Computed values

When a freestanding 0.89-nm-thick (100)-oriented thin film of Cu (space group Fm-3m) (5 atomic layers) is calculated with r2SCAN, the relaxed interlayer spacing d_1,2 (layers numbered from the top) is 1.739 Å, the relaxed interlayer spacing d_2,3 (layers numbered from the top) is 1.803 Å and the relaxed interlayer spacing d_3,4 (layers numbered from the top) is 1.803 Å.
When a freestanding 0.72-nm-thick (100)-oriented thin film of NiAl (space group Pm-3m) (5 atomic layers, both faces Al-terminated, with 6.1 Cl atoms/nm² adsorbed in an ordered layer on the top face) is calculated with r2SCAN, the relaxed interlayer spacing d_1,2 (layers numbered from the top) is 1.315 Å, the relaxed interlayer spacing d_2,3 (layers numbered from the top) is 1.514 Å and the relaxed interlayer spacing d_3,4 (layers numbered from the top) is 1.495 Å.
We ran r2SCAN on a freestanding 1.1-nm-thick (111)-oriented thin film of Rh (space group Fm-3m) (5 atomic layers, with 8 H atoms/nm² adsorbed in an ordered layer on the top face) (remark: magnetic here, unlike the bulk, perhaps spuriously) and found that its relaxed interlayer spacing d_1,2 (layers numbered from the top) is 2.187 Å, its relaxed interlayer spacing d_2,3 (layers numbered from the top) is 2.193 Å and its relaxed interlayer spacing d_3,4 (layers numbered from the top) is 2.187 Å.
We ran r2SCAN on a freestanding 0.49-nm-thick (110)-oriented thin film of ZrN (space group Fm-3m) (3 atomic layers) (remark: magnetic here, unlike the bulk, perhaps spuriously) and found that its relaxed interlayer spacing d_1,2 (layers numbered from the top) is 1.534 Å and its relaxed interlayer spacing d_2,3 (layers numbered from the top) is 1.534 Å.
When a free-standing 1.42 nm thick (111) film of Ag (space group Fm-3m) (6 atomic layers) is calculated with r2SCAN, the relaxed interlayer spacing d_1,2 (layers numbered from the top) is 2.355 Å, the relaxed interlayer spacing d_2,3 (layers numbered from the top) is 2.353 Å and the relaxed interlayer spacing d_3,4 (layers numbered from the top) is 2.350 Å.
When a freestanding 0.8-nm-thick (110)-oriented thin film of CoAl (space group Pm-3m) (4 atomic layers, with 8.9 Cl atoms/nm² adsorbed in an ordered layer on the top face) is calculated with PBEsol, the relaxed interlayer spacing d_1,2 (layers numbered from the top) is 1.989 Å, the relaxed interlayer spacing d_2,3 (layers numbered from the top) is 1.991 Å and the relaxed interlayer spacing d_3,4 (layers numbered from the top) is 2.010 Å.
When a free-standing 0.72 nm thick (0001) film of TaN (space group P-6m2) (5 atomic layers, both faces Ta-terminated, with 6.7 O atoms/nm² adsorbed in an ordered layer on the top face) is calculated with r2SCAN, the relaxed interlayer spacing d_1,2 (layers numbered from the top) is 1.477 Å, the relaxed interlayer spacing d_2,3 (layers numbered from the top) is 1.429 Å and the relaxed interlayer spacing d_3,4 (layers numbered from the top) is 1.420 Å.
When a freestanding 1.88-nm-thick (110)-oriented thin film of Al3Sc (space group Pm-3m) (13 atomic layers, both faces Al-terminated) is calculated with r2SCAN, the relaxed interlayer spacing d_1,2 (layers numbered from the top) is 1.298 Å, the relaxed interlayer spacing d_2,3 (layers numbered from the top) is 1.509 Å and the relaxed interlayer spacing d_3,4 (layers numbered from the top) is 1.457 Å.
We ran r2SCAN on a freestanding 0.67-nm-thick (110)-oriented thin film of Mo (space group Im-3m) (3 atomic layers) and found that its relaxed interlayer spacing d_1,2 (layers numbered from the top) is 2.147 Å and its relaxed interlayer spacing d_2,3 (layers numbered from the top) is 2.147 Å.
We ran r2SCAN on a freestanding 1.67-nm-thick (001)-oriented thin film of NiSi (space group Pnma) (24 atomic layers, both faces Si-terminated and cut 0.59 Å above the next Ni layer) and found that its relaxed interlayer spacing d_1,2 (layers numbered from the top) is 0.464 Å, its relaxed interlayer spacing d_2,3 (layers numbered from the top) is 0.630 Å and its relaxed interlayer spacing d_3,4 (layers numbered from the top) is 0.497 Å.
We ran PBEsol on a freestanding 0.69-nm-thick (110)-oriented thin film of Pt (space group Fm-3m) (5 atomic layers) and found that its relaxed interlayer spacing d_1,2 (layers numbered from the top) is 1.159 Å, its relaxed interlayer spacing d_2,3 (layers numbered from the top) is 1.470 Å and its relaxed interlayer spacing d_3,4 (layers numbered from the top) is 1.470 Å.
We ran r2SCAN on a freestanding 0.71-nm-thick (110)-oriented thin film of CuAl2 (space group I4/mcm) (7 atomic layers, both faces Al-terminated and cut 0.77 Å above the next Cu layer) and found that its relaxed interlayer spacing d_1,2 (layers numbered from the top) is 0.517 Å, its relaxed interlayer spacing d_2,3 (layers numbered from the top) is 0.686 Å and its relaxed interlayer spacing d_3,4 (layers numbered from the top) is 1.418 Å.
When a freestanding 0.44-nm-thick (0001)-oriented thin film of NbSi2 (space group P6222) (2 atomic layers) is calculated with r2SCAN, the relaxed interlayer spacing d_1,2 (layers numbered from the top) is 2.153 Å.
When a freestanding 1.17-nm-thick (110)-oriented thin film of Ta (space group Im-3m) (5 atomic layers, with 6.5 N atoms/nm² adsorbed in an ordered layer on the top face) is calculated with r2SCAN, the relaxed interlayer spacing d_1,2 (layers numbered from the top) is 2.361 Å, the relaxed interlayer spacing d_2,3 (layers numbered from the top) is 2.318 Å and the relaxed interlayer spacing d_3,4 (layers numbered from the top) is 2.346 Å.
We ran r2SCAN on a freestanding 1.15-nm-thick (111)-oriented thin film of Al (space group Fm-3m) (5 atomic layers, with 7.3 Cl atoms/nm² adsorbed in an ordered layer on the top face) and found that its relaxed interlayer spacing d_1,2 (layers numbered from the top) is 2.307 Å, its relaxed interlayer spacing d_2,3 (layers numbered from the top) is 2.313 Å and its relaxed interlayer spacing d_3,4 (layers numbered from the top) is 2.303 Å.
When a freestanding 1.88-nm-thick (110)-oriented thin film of Nb (space group Im-3m) (8 atomic layers) is calculated with r2SCAN, the relaxed interlayer spacing d_1,2 (layers numbered from the top) is 2.248 Å, the relaxed interlayer spacing d_2,3 (layers numbered from the top) is 2.348 Å and the relaxed interlayer spacing d_3,4 (layers numbered from the top) is 2.345 Å.